MACE-MPA-0 (machine-learned potential) gives rubidium on the barium site in BaKSb [P63/mmc, #194] (1 in every 12 substituted) a substitution energy of 1.18 eV.